First-principles data

LC-ωPBE-D3(BJ)/SMD//B3LYP-D4 predicts that the breaking of the germanium–silicon bond of GeH₃-SiH₃, a cluster mimicking SiGe, by the F⁻ anion with the NH₄⁺ cation in water (direct reaction with 1 M pre-associated etchant without forming an adduct, 3 extra explicit solvent waters) (remark: this method missed its lab check) has a ΔG of the reactant complex vs. separated reactants (25 °C) of 29.3 kJ mol⁻¹, a Gibbs energy of the first intermediate relative to the separated reactants, with the bond broken and a new group on the center, 25 °C of 176.3 kJ mol⁻¹, a G_rel of intermediate 2 after bond scission and attachment of a new group to the center (25 °C, reference: separated reactants) of 179.0 kJ mol⁻¹ and a Gibbs free energy of the product complex relative to the separated reactants at 25 °C of 54.2 kJ mol⁻¹.

ωB97M-V//r2SCAN+rVV10 gives GeH₄ on hydroxylated wurtzite-phase ZnO(0001) carrying 5.6 μ-OH groups per nm² (intact molecule, surface coverage 0.92 nm^-2) (remark: not checked against measurements; the slab has an unscreened polarization field) an E_ads (negative for stable adsorption) of -0.40 eV.

RPBE//rev-vdW-DF2 predicts that adsorbed HCOOH splitting into adsorbed HCO and OH on Ir(211) predosed with 1.6 (Cp) per nm² (lateral cell area: 1.82 nm²) (remark: not checked against measurements) has a ΔE_rxn (species adsorbed separately) of -0.76 eV.

r2SCAN+rVV10 gives perovskite SrZrO3 with 1 W for Zr and 1 Sr vacancy in 8 formula units (lowest arrangement found, stress-free, space group P1) (remark: not checked against measurements) an effective number of neighbours coordinating zirconium of 5.9, a largest zirconium shift from the ideal position of 0.12 Å, an average W bond length of 1.930 Å, a shortest bond distance involving tungsten of 1.905 Å, an effective number of neighbours coordinating tungsten of 6 and a largest tungsten shift from the ideal position of 0.05 Å.

binary-encounter-Bethe (BEB) theory on G0W0 levels//ωB97X-D3(BJ) gives gaseous RuBr(CO)3 (name: bromotricarbonylruthenium) (remark: not checked against measurements) a maximum total electron-impact ionization cross section of 19.0 Å² and an electron energy E_max at peak ionization cross section of 79 eV.

r2SCAN predicts that a Zn atom (bonded to 3 O and 1 H; to 4 O without the defect; 1.76 Å from the defect) at an O vacancy holding two H (charge +2; as one H on metal and a hydroxyl; the missing O was bonded to 4 Zn; nearest metals Zn at 1.9 Å, Zn at 1.9 Å, Zn at 2.3 Å, Zn at 2.9 Å and Zn at 3.1 Å) in amorphous Ga-Zn oxide (Ga:Zn = 1:5) (remark: not checked against measurements; a learned potential made the glass; without the cell's charged background, about 0.2 eV higher per unit of positive charge; with the core hole its sign may differ) has an initial-state chemical shift of the Zn 1s binding energy from its mean in the defect-free film of 0.91 eV and an initial-state zinc 1s core-electron binding energy minus that of the same atom without the defect of 0.77 eV.

HSE06 ΔSCF on r2SCAN+rVV10 geometries predicts that a Cl atom (bonded to Al; accepting 2 H bonds from O) of intact adsorbed [AlMe2Cl]2 on α-cristobalite SiO2(101) with 4.9 single silanols per nm² (coverage 0.61 per nm²) (remark: its lab check passed, but had no case like this; partly dissociated, with a bond stretched by over 18%) has a Cl 2p3/2 BE (vs. E_vac of the adsorbate-free surface, one-point calibration to experiment) of 204.72 eV.

r2SCAN with HSE06 band edges gives a Pd atom occupying an Al lattice site in ordered In₀.₂₅Al₀.₇₅P (P-43m) (alloy with ordered site occupancies, growth conditions best suited to forming the defect, μ_Pd − μ_Pd(elemental) = -0.79 eV, μ_Al − μ_Al(elemental) = -1.14 eV) (remark: not checked against measurements) a defect formation energy at the valence band maximum (q = +2) of 1.71 eV, a defect formation energy at the valence band maximum (q = +1) of 1.73 eV, a defect formation energy at the valence band maximum (q = 0) of 2.38 eV, a defect formation energy at the valence band maximum (q = -1) of 3.52 eV, a defect formation energy at the valence band maximum (q = -2) of 5.45 eV and a ΔH_f (E_F = E_VBM + E_g/2) of 2.32 eV.

PBEsol on HSE06 geometries predicts that Ag on Ga's site in wurtzite GaN (P63mc) (charge 0, spin 1, about Cs symmetry, nucleus: Ga with 4 N at 1.94 to 1.95 Å, 1.94 Å from the atom with the most spin, mean of 2 alike, the lower in axial coupling's size of 2 such) (remark: the isotropic part lacks core polarization) has a Fermi contact term for ⁶⁹Ga of -23.4 MHz and an anisotropic part (A∥ − a_iso)/2 of the ⁶⁹Ga hyperfine interaction of -0.72 MHz.

r2SCAN-D4//ωB97X-D3(BJ) gives the entrance-channel complex of the gas-phase HfHCl₃ + AlH₃ → HfH₂Cl₂ + AlH₂Cl exchange reaction (total electron spin 0) (remark: not checked against measurements) a ΔH(298 K) relative to separated reactants of -161.6 kJ mol⁻¹.

DD-PBE0 on HSE06 geometries gives Be on B's site next to Si on B's site in h-BN (P63/mmc) (at the measured lattice, charge -1, spin 1/2, about C1 symmetry, nucleus: N with 3 B at 1.44 to 1.45 Å, 3.78 Å from the atom with the most spin) (remark: this charge is never the stable one) an isotropic ¹⁴N hfcc of 2.42 MHz, a ¹⁴N dipolar HFCC A_dip (A∥ = A_iso + 2A_dip) of 0.41 MHz, a quadrupolar coupling constant C_Q for nitrogen-14 of -0.14 MHz and a spin-up minus spin-down electron count in the atom's Voronoi cell of 0.011 electrons.

r2SCAN molecular dynamics gives the recoil ejection of I from the surface of Si(100)-(2×1), with one H on each dimer atom, then modified (H replaced by I: 5.1 per nm²) (kick along the outward normal to the I atom, which has 1 I-Si bond to the surface and is outermost, 1.18 nm² cell at 0 K) (remark: not checked against measurements) an estimated asymptotic outward kinetic energy of I for an initial recoil energy of 4.136 eV of 0.15 eV and an estimated asymptotic outward kinetic energy of I for an initial recoil energy of 4.364 eV of 0.41 eV.

HSE06 at r2SCAN's lattice gives O on P's site next to O on P's site in zinc-blende GaP (F-43m) (charge +2, C2v symmetry) an average O–Ga bond length (3 bonds) for the second of the defect's two O atoms (64-site supercell, single k-point) of 2.008 Å and an interatomic distance d_O–Ga averaged over 3 Ga atoms adjacent to one member of the defect's O pair (single-k-point calculation, 64-site supercell) of 2.004 Å.

DD-PBE0 on r2SCAN geometries gives an extra Sb atom in amorphous hydrogenated SiC (SiC:H) containing 42% H (net charge +1, Fermi energy at midgap, cell average over ground-state sites) (remark: not checked against measurements; the glass is a bond-switching model; the glass settled further in some cells) a solution energy with a gas-phase Sb atom as reference of 0.13 eV.

r2SCAN+rVV10 gives the reaction Al(OiPr)3* → Al vacancy + Al(OiPr)3(g) at a top Al atom (originally bonded to 5 F) on α-AlF3(01-12) at its fivefold site (1.92 nm² cell) (remark: not checked against measurements; a state may be metastable) a desorption energy of the etching product of 5.36 eV.

RPBE on rescaled r2SCAN geometries predicts that a C interstitial in W (Pm-3n) (ground-state site, C–W coordination number 5, carbon uptake from CH₄ with H₂ evolution) (remark: the same calculation in r2SCAN missed its lab check on heats of solution) has an E_sol (no ZPE) of 3.20 eV and a heat of solution with the ZPE correction calculated in r2SCAN of 2.67 eV.

PBEsol ΔSCF on r2SCAN+rVV10 geometries predicts that a surface Si atom (bonded to Si and 2 Ge, and to Cl of the adsorbate; 0.5 Å below the adsorbate-free surface's top heavy atom) beside reacted Si2Cl6 (split into Cl5Si2 (on Ge) and Cl (on Si)) on buckled-dimer Si₀.₅Ge₀.₅(100)p(2×2) surface without adsorbates (adsorbed at a surface density of 0.82 × 10¹⁴ per cm²) (remark: its lab check passed, but had no case like this; one random arrangement of the alloy; other products may be lower) has a Si 2p3/2 BE (vs. E_vac of the adsorbate-free surface, one-point calibration to experiment) of 105.06 eV and a Si 2p3/2 relative binding energy (substrate line set to zero) of 0.76 eV.

HISS predicts that a H interstitial next to a N atom occupying an O lattice site in bixbyite In₂O₃ (Ia-3) (total spin moment of 1 μB in the +1 charge state and 0 μB in the 0 charge state, with a metastable structure in the 0 charge state) (remark: one charge is never the lowest (negative U); such values missed their lab check) has a reorganisation energy λ for q = +1, starting at the q = 0 equilibrium geometry of 1.17 eV, a dimensionless Huang–Rhys coupling constant S for the defect relaxing in charge state +1 from its charge 0 geometry of 36, an effective phonon energy ħΩ in charge state +1, along the +1/0 configuration coordinate of 29 meV, a reorganisation energy λ for q = 0, starting at the q = +1 equilibrium geometry of 1.33 eV, a dimensionless Huang–Rhys coupling constant S for the defect relaxing in charge state 0 from its charge +1 geometry of 33 and an effective phonon energy ħΩ in charge state 0, along the +1/0 configuration coordinate of 37 meV.

HISS predicts that a Re atom occupying an In lattice site in ZB InP (spin state with total moment 2 μB for defect charge +2 and 1 μB for defect charge +1) (remark: such values missed their lab check) has a reorganisation energy λ for q = +2, starting at the q = +1 equilibrium geometry of 0.13 eV, a dimensionless Huang–Rhys coupling constant S for the defect relaxing in charge state +2 from its charge +1 geometry of 6.1, an effective phonon energy ħΩ in charge state +2, along the +2/+1 configuration coordinate of 18 meV, a reorganisation energy λ for q = +1, starting at the q = +2 equilibrium geometry of 0.13 eV, a dimensionless Huang–Rhys coupling constant S for the defect relaxing in charge state +1 from its charge +2 geometry of 6.0 and an effective phonon energy ħΩ in charge state +1, along the +2/+1 configuration coordinate of 19 meV.

RPBE//r2SCAN+rVV10 predicts that the reaction O(surface) + Cl2(g) → 2 Cl(surface) + 1/2 O2(g) on tetragonal SrTiO₃(001) with TiO₂ termination, initially bare, after exchange of 5.0 O/nm², each for 2 Cl (A = 1.21 nm² per surface cell) (remark: not checked against measurements; a rebuilt layer, which a real surface needn't reach) has a mean ΔE_rxn from zero up to this coverage of -0.51 eV.

HSE06 on r2SCAN geometries predicts that N on Si's site at the perfect screw dislocation in SiC (F-43m) (Burgers vector 1/2⟨110⟩, line along ⟨110⟩, core structure: glide set, reconstructed with a double period, one defect per 12.3 Å of line) (remark: the same calculation in r2SCAN missed its lab check in Si; the core shifts or is rebuilt, so it depends on the defects' spacing) has a dislocation binding energy for a Fermi level 0.49 eV above the valence band maximum, positive if attractive of 2.93 eV and a dislocation binding energy for a Fermi level 2.23 eV above the valence band maximum, positive if attractive of 3.15 eV.

optB88-vdW on rev-vdW-DF2 geometries predicts that an ordered monolayer of the carboxylic acid C8H8O2 (R-COOH → RCOO* + H*, R = benzyl, H* on a surface anion) on bare rutile SnO₂(110) (areal density 3.11 nm⁻², 2-molecule supercell) (remark: this kind of calculation missed its lab check; sensitive to the slab's thickness; such changes were mostly too negative) has a coating-induced vacuum level shift without band bending of -1.58 eV.

r2SCAN+rVV10 predicts that a single Fe adatom on Fe(110) (remark: this method missed its lab check on barriers) has an activation energy for adatom hopping along the easiest direction of 0.299 eV.

TASK predicts that Ti on Si's site near the interface of SiO2 on the polar faces of 4H-SiC (1.3 Å into the 4H-SiC from interface 2, the C face, (000-1), of 4H-SiC against SiO2, at a site bonded to 4 C) (remark: one site in one model; one charge is only metastable) has a thermodynamic charge-state transition energy (+1/0) measured from the valence band top of 4H-SiC of -0.09 eV and a thermodynamic charge-state transition energy (0/-1) measured from the valence band top of 4H-SiC of 3.02 eV.